| formula | system | theory | remark | EV(doped) − EV(undoped) with the host cores aligned [eV] | VBM spectral weight [%] | fraction of the valence band edge state on silicon [%] | CBM energy of the doped crystal relative to the pristine CBM, after alignment at the host cores [eV] | Bloch character retained by the conduction band edge [%] | Si contribution to the conduction band minimum [%] |
|---|---|---|---|---|---|---|---|---|---|
| Ia-3 In2O3 with 9.5×10²⁰ Si atoms/cm³ occupying 3.12% of the In positions | charge-neutral periodic doping, site bonded to 6 oxygen atoms, cell fixed to the undoped r2SCAN lattice, dopant site symmetry -3, no spin-orbit interaction | HSE06 on r2SCAN geometries | not checked against measurements; another form is close in energy, and other methods may prefer it | 0.019 | 87 | 0.0 | -0.165 | 98 | 1.1 |